First-principles data

crystal & symmetry & theory & zero-frequency birefringence at the independent-particle level & independent-particle refractive index in the long-wavelength limit \\
\hline
Li4SrP2 & R-3m, no. 166 & r2SCAN+rVV10 with independent particles and HSE06's gap, at long wavelengths & 0.151 & 2.60 \\